Simulation summary

With r2SCAN, we obtain for ordered Sn0.25Ge0.25Si0.5 (space group I-42d, no. 122) a m* (hole polaron) of 0.27 m0.